- Hf0.5Zr0.5O2/SiO2 on Si(001), Si atom (bonded to 4 O at 1.61 to 1.64 Å; 4.3 Å from the defect's centre; 2.5 Å into the amorphous SiO2 from the Si/SiO2 interface at the channel's lower face) at interstitial H (charge -1; 1.8 Å into the amorphous SiO2 from the SiO2/Hf0.5Zr0.5O2 interface nearest the channel's lower face) in a stack: DFT-HSE06 (remark: one small model of the interface) Si IAO charge (ground state) 1.77 e
- SiO2 on (1-100) 4H-SiC, Si atom (bonded to 3 C at 1.87 to 1.99 Å; 1.9 Å from the defect's centre; 1.8 Å into the 4H-SiC from the interface) at a C vacancy (charge 0; 3.7 Å into the 4H-SiC from the interface) in a stack: DFT-HSE06 (remark: one small model of the interface) Si IAO charge (ground state) 0.69 e
- Si4O5N2 on (001)-oriented Si, Si atom (bonded to 3 Si at 2.34 to 2.40 Å; 2.1 Å from the defect's centre; 1.2 Å into the Si from the interface) at an O vacancy with added H (charge 0; spin moment 1 μB; 0.3 Å into the amorphous Si4O5N2 from the interface) in a stack: DFT-HSE06 (remark: one small model of the interface) Si IAO charge (ground state) -0.06 e
- SiO2 on Si(110), Si atom (bonded to 2 O at 1.61 to 1.62 Å, 1 S at 2.11 Å and 1 Si at 2.33 Å; bonded to the added S; 1.3 Å into the amorphous SiO2 from the interface) at a Si dangling bond (backed by two O and one Si) with added SH (charge 0; 2.1 Å into the amorphous SiO2 from the interface) in a stack: DFT-HSE06 (remark: one small model of the interface) Si IAO charge (ground state) 1.23 e
- SiO2/strained-Si0.75Ge0.25(001) (in-plane lattice constant of Si), Si atom (bonded to 3 Si at 2.37 to 2.38 Å; 3.8 Å from the defect's centre; 1.7 Å into the Si0.75Ge0.25 from the interface) at a Si vacancy (charge 0; 2.0 Å into the Si0.75Ge0.25 from the interface) in a stack: DFT-HSE06 (remark: one small model of the interface; the alloy is an ordered stand-in; atoms move off their sites) Si IAO charge (ground state) -0.32 e
- Si3N4 on (111)-oriented Si, Si atom (bonded to 2 N at 1.76 to 1.79 Å and 2 Si at 2.32 to 2.52 Å; 1.1 Å from the defect's centre; 2.4 Å into the amorphous Si3N4 from the interface) at an N vacancy (charge -1; 2.2 Å into the amorphous Si3N4 from the interface) in a stack: DFT-HSE06 (remark: one small model of the interface) Si IAO charge (ground state) 0.65 e
- orthorhombic-phase (100) Hf0.5Zr0.5O2 on top of a-SiO2, Si atom (bonded to 3 O at 1.61 to 1.65 Å and 1 Si at 2.38 Å; 1.4 Å from the defect's centre; 5.1 Å into the amorphous SiO2 from the interface) at an O vacancy (charge 0; 5.7 Å into the amorphous SiO2 from the interface) in a stack: DFT-HSE06 (remark: one small model of the interface; the alloy is an ordered stand-in) Si IAO charge (ground state) 1.39 e
- Si3N4/Al0.25Ga0.75N (polar faces), Si atom (bonded to 2 N at 1.79 to 1.82 Å, 1 Si at 2.33 Å and 1 Ga at 2.40 Å; 1.1 Å from the defect's centre; 1.6 Å into the amorphous Si3N4 from the interface at the metal face (0001) of Al0.25Ga0.75N) at an N vacancy (charge -1; 1.2 Å into the amorphous Si3N4 from the interface at the metal face (0001) of Al0.25Ga0.75N) in a stack: DFT-HSE06 (remark: one small model of the interface) Si IAO charge (ground state) 0.67 e
- coherent Si0.5Ge0.5/Si(001) heterostructure with Si0.5Ge0.5 strained to the substrate, Si atom (bonded to 3 Si at 2.35 to 2.49 Å; 2.0 Å from the defect's centre; 7.7 Å into the Si0.5Ge0.5 from the other interface) at a Ge vacancy (charge -1; spin moment 1 μB; 7.8 Å into the Si0.5Ge0.5 from the interface) in a stack: DFT-HSE06 (remark: one small model of the interface) Si IAO charge (ground state) 0.01 e
- amorphous SiO2 with a monoclinic HfO2(001) overlayer, Si atom (bonded to 4 O at 1.59 to 1.81 Å; 3.5 Å from the defect's centre; 1.8 Å into the amorphous SiO2 from the interface) at an O vacancy with added 2 H (charge +4; 0.5 Å into the amorphous SiO2 from the interface) in a stack: DFT-HSE06 (remark: one small model of the interface; atoms move off their sites; the passivant doesn't stay bonded at the defect) Si IAO charge (ground state) 1.78 e
- HfO2/SiO2 on strained Si0.5Ge0.5(001) lattice-matched in plane to Si, Si atom (bonded to 1 O at 1.70 Å, 1 Si at 2.42 Å and 1 Ge at 2.47 Å; 0.0 Å from the defect's centre; at the Si0.5Ge0.5/SiO2 interface at the channel's lower face) at a Si dangling bond (backed by one Ge, one O and one Si) (charge -1; at the Si0.5Ge0.5/SiO2 interface at the channel's lower face) in a stack: DFT-HSE06 (remark: one small model of the interface; the alloy is an ordered stand-in) Si IAO charge (ground state) 0.24 e